Ta in place of one Rh atom 1.2 Å below the Rh(110) surface
functional: rev-vdW-DF2
height h of Ta above the top atoms of the bare surface: -1.12 Å
off-site relaxation distance of tantalum: 0.09 Å
shortest Ta–Rh distance: 2.61 Å
net Bader charge of Ta: 1.44 e
maximum atomic displacement d_max in the host: 0.06 Å

amorphous InGaZnO4 cooled from the melt at 3 K/ps, O atom (bonded to 2 In, 1 Ga and 1 Zn at 1.90 to 2.27 Å) (the higher in coupling of 2 such), undefected host, quenched structure no. 8
functional: LAK on r2SCAN geometries
remark: such values missed their lab check; a learned potential made the glass
¹⁷O quadrupolar coupling constant C_Q: -1.30 MHz

bare W(110), reaction Mo(PhEt)2 → C16H19Mo* + H* (by C-H scission; Mo(PhEt)2 = bis(ethylbenzene)molybdenum) at a full inhibitor layer of ethanol (bound by EtOH → C2H5O* + ½ H2; 6.7 per nm²), 1.48 nm² cell, gas at 10 Pa
functional: transition-state theory on r2SCAN+rVV10
remark: not checked against measurements; an unconfirmed saddle; with estimated vibrations
Arrhenius activation energy Ea with the adsorbed state as initial state, T = 250 °C: 2.05 eV
log10(A / s⁻¹) for the reaction from the adsorbed state at 250 °C: 11.6
log10 of the forward rate constant from the adsorbed state (s⁻¹) at 250 °C: -8.1
log10 of the reverse rate constant in s⁻¹ at 250 °C: 3.2
lg of the reactive collision probability at the surface at 250 °C: -20.7

Pca2₁ ZrO2 with 3.12% Ba on cation sites, compensated by vacancies on 1.56% of O sites, coherently strained (001) film, -2% biaxial, disorder represented by one Zr31BaO63 quasirandom cell, single ferroelectric domain, 1-axis long, 3-axis parallel to the fluorite-referenced polarization
functional: LDA
remark: not checked against measurements
stiffness matrix element C44: 87 GPa
stiffness matrix element C55: 94 GPa
stiffness matrix element C66: 131 GPa

non-crystalline In-Zn oxide of metal composition In:Zn = 1:2, O atom (bonded to 2 In and 2 Zn; 2.97 Å from the defect) at interstitial H (charge -1; as H on metal; nearest metals Zn at 1.6 Å, In at 2.3 Å, In at 2.5 Å, Zn at 2.8 Å and In at 3.1 Å)
functional: r2SCAN
remark: such values missed their lab check; a learned potential made the glass; the structure isn't a minimum in HSE06; usually not the lowest form at this charge; includes a lasting rearrangement of the glass
¹⁷O quadrupolar coupling constant C_Q: 3.11 MHz
electric field gradient asymmetry parameter: 0.24

alpha-Al2O3, interstitial germanium, most stable configuration on the diffusion path
functional: HSE06
remark: a rival form or path lies close; not checked against measurements
relaxation volume of the defect with charge +4, electron chemical potential at the VBM: 17.4 Å^3
V_rel (q = +4, EF = CBM): 50.2 Å^3

wurtzite AlN with Ca on 8.33% of the cation sites and Zr on 8.33% of the cation sites, (0001) film at 0% biaxial strain, one quasi-random Al40Ca4Zr4N48 cell, single domain
functional: r2SCAN
remark: the same calculation in r2SCAN+rVV10 missed its lab check
effective d33 of a film clamped by its substrate, along the film normal: 5.82 pm/V

structural model 2 of SiO2 on (001)-oriented Si, Si atom (bonded to 1 O at 1.65 Å and 3 Si at 2.32 to 2.39 Å; 1.7 Å from the defect's centre; 1.2 Å into the Si from the interface) at an O vacancy with added H (charge 0; spin moment 1 μB; 1.1 Å into the Si from the interface) in a stack
functional: HSE06 ΔSCF
remark: atoms' shifts narrowly missed their lab check; one small model of the interface; the mean of any spin-split line; the passivant doesn't stay bonded at the defect; the frozen core made Si's shifts 12% too large in test molecules
Si 2p core-level binding-energy shift ΔEB from the average peak position inside the pristine silicon: 0.90 eV

gas-phase reaction OCHCHCO → OCCHCO + H
functional: ωB97M(2)//PBE0-D3(BJ)
remark: not checked against measurements
ΔH_298K of reaction: 374.5 kJ/mol

gas-phase ion-pair formation e⁻ + GeMeCl3 → GeMeCl2⁺ + Cl⁻ + e⁻
functional: CCSD(T)//ωB97X-D3(BJ)
remark: not checked against measurements
thermochemical reaction threshold ΔE(0 K): 8.19 eV

rearranged form of amorphous SiO2 with OH, recoil ejection of H from the surface, kick along the outward normal to the H atom, which has 1 H-O bond to the surface and is outermost, 1.45 nm² cell at 0 K
functional: r2SCAN
remark: a learned potential made the glass
pre-recoil H–O bond distance between the kicked species and the surface: 0.96 Å
net atomic charge from Bader analysis of the H atom about to be kicked: 0.70 e
mean partial charge from Bader analysis on the oxygen attached to it before momentum transfer: -1.49 e

a-InGaZnO (In:Ga:Zn = 2:2:1), Ga atom (bonded to 4 O; 2.29 Å from the defect) at interstitial H (charge +1; as a hydroxyl; nearest metals Ga at 2.3 Å, Ga at 2.3 Å, Zn at 2.4 Å, Zn at 2.5 Å and In at 2.6 Å)
functional: r2SCAN
remark: not checked against measurements; a learned potential made the glass; includes a lasting rearrangement of the glass; without the cell's charged background, about 0.2 eV higher per unit of positive charge; with the core hole its sign may differ
Ga 1s BE shift (initial state only) vs. mean Ga BE of the defect-free film: 0.12 eV
initial-state gallium 1s core-electron binding energy minus that of the same atom without the defect: -0.04 eV